- Ir(MeCp)(chd) adsorbed on Ir(111), chd: 1,3-cyclohexadiene: rev-vdW-DF2 (remark: this method missed its lab check) adsorption energy (negative values indicate binding) -1.18 eV, formation energy referenced to solid Ir and gas-phase CH₄ and H₂ 12.40 eV
- diamond-cubic Ge (Fd-3m), P on Ge's site, at the measured lattice, charge +1, Td symmetry: RPBE mean P–Ge distance over 4 neighbors of the defect P atom in a 64-site cell with one k-point 2.419 Å
- amorphous InGaZnO₄ with a low mass density of 4.75 g cm⁻³, Ga atom (neighbours O at 1.88, 1.92, 2.00 and 2.01 Å; H at 1.68 Å; nearest metal Zn at 2.77 Å; 1.68 Å from the defect) at interstitial H (charge -1; as H on metal; nearest metals Ga at 1.7 Å, Zn at 1.8 Å, Ga at 3.1 Å, In at 3.4 Å and In at 3.5 Å): LAK ΔSCF on r2SCAN geometries (remark: not checked against measurements; a learned potential made the glass; usually not the lowest form at this charge; without the cell's charged background, about 0.2 eV higher per unit of positive charge) ΔEB(Ga 2p) with respect to the pristine-film Ga average -0.31 eV
- beta-gallium oxide (C2/m), nearest-neighbor Vac_O–N_O pair, charge state -1, at two O sites coordinated by 3 Ga at 1.84–1.94 Å and 4 Ga at 1.87–2.07 Å, respectively: r2SCAN meta-GGA (remark: such values missed their lab check) initial-state O 1s core-level binding energy shift relative to the pristine crystal for an atom 2.4 Å from the defect center -0.44 eV, initial-state O 1s core-level binding-energy shift relative to the perfect crystal (single atom 2.5 Å from the defect center, lower value of the 2 inequivalent sites at that distance) -0.53 eV, initial-state O 1s core-level binding energy shift relative to the pristine crystal for an atom 2.5 Å from the defect center (higher value of 2 inequivalent site types at that distance) -0.34 eV, initial-state O 1s core-level binding energy shift relative to the pristine crystal for an atom 3.0 Å from the defect center -0.05 eV, initial-state O 1s core-level binding energy shift relative to the pristine crystal for an atom 3.1 Å from the defect center -0.45 eV, initial-state O 1s core-level binding energy shift relative to the pristine crystal for an atom 3.3 Å from the defect center -0.54 eV
- anatase (titanium dioxide), Fe_Ti defect: r2SCAN with HSE06 band edges (remark: a further charge may be stable; this method missed its lab check) q_max (stable charge states) 1 e
- Cu₂O(100) with 5.6×10¹⁴ cm⁻² bridging OH (copper native oxide model), reaction HfCl4 → HfCl3* + Cl* at a full inhibitor layer of (dimethylamino)trimethylsilane (bound by SiMe3(NMe2) + H* → SiC3H9* + C2H7N; 2.8 per nm²), less one molecule per cell,, 1.43 nm² surface unit cell, gas-phase pressure of 10 Pa: transition-state theory on optB88-vdW//r2SCAN+rVV10 (remark: not checked against measurements; from a constrained structure, not a true saddle; with estimated vibrations) Ea(from adsorbed state, 250 °C) in the Arrhenius rate law 0.52 eV, log10 of the first-order rate constant for reaction of the adsorbed species, in s⁻¹, at 250 °C 9.1, log10 of the reverse rate constant in s⁻¹ at 250 °C 7.0, log10 of the forward rate per site in s⁻¹ at 250 °C, ignoring the reverse reaction 4.1
- amorphous Al₂O₃ with 7.2×10¹⁴ OH/cm², Mo(C6H6)2 adsorbed on a full inhibitor layer of bis(dimethylamino)dimethylsilane (bound by SiMe2(NMe2)2 + H* → SiC4H12N* + C2H7N; 1.8 per nm²), 1.11 nm² surface unit cell, gas-phase pressure of 10 Pa: transition-state theory on HSE06-D3(BJ)//r2SCAN+rVV10 (remark: not checked against measurements; a structure isn't fully relaxed; one patch of a glass that a learned potential made; the slab has a lower form; with estimated vibrations) lg θeq for molecular adsorption at 250 °C, with no reactions considered -7.0
- elementary reaction CH₂CCCCH₂* → CH₂CC* + CH₂C* on the Sc–Si termination of ScSi(010) (indices for a cell with c < a < b): RPBE//rev-vdW-DF2 energy barrier for the surface reaction from the adsorbed initial state 1.46 eV, transition-state energy referenced to the vapor-phase reactant -0.76 eV
- LiPt3B (P-62m), r2SCAN structure: HSE06 + Boltzmann transport with a constant mean free path (remark: the same calculation in r2SCAN missed its lab check; so anisotropic that a polycrystal's value can lie far from the mean) weak-field ordinary Hall coefficient at 295 K with the magnetic field along the a axis 0.980 ×10⁻¹⁰ m³/C, low-field ordinary Hall coefficient RH at 295 K for B ∥ c -7.88 ×10⁻¹⁰ m³/C, orientation-averaged normal Hall coefficient at 295 K (low field, negative for n-type conduction) -1.97 ×10⁻¹⁰ m³/C
- AsH₃ adsorbate on a clean RuAl(110) substrate, non-dissociative adsorption, θ = 1.00 nm⁻²: RPBE (remark: at best metastable, as a reacted form is lower in r2SCAN+rVV10) length of the shortest adsorbate-to-surface As-Ru bond 2.46 Å
- gas-phase reaction BH2(vinyl) → BH2 + vinyl: a collision-limit estimate on PBE0-D3(BJ) (remark: not checked against measurements) upper-limit estimate of log10(k∞ / s⁻¹) at T = 200 °C -34.5, upper-limit estimate of log10(k∞ / s⁻¹) at T = 300 °C -25.2, upper-limit estimate of log10(k∞ / s⁻¹) at T = 400 °C -18.7
- gas-phase ion-pair formation e⁻ + TaMe5 → TaMe4⁺ + CH3⁻ + e⁻: ωB97M-V//ωB97X-D3(BJ) (remark: not checked against measurements) reaction threshold energy from thermochemistry at 0 K 8.01 eV